We ran r2SCAN on ZnP (zinc phosphide) in P-1, #2 and found that its interband ε2 (3 eV) is 15 and its interband ε2 (5 eV) is 16.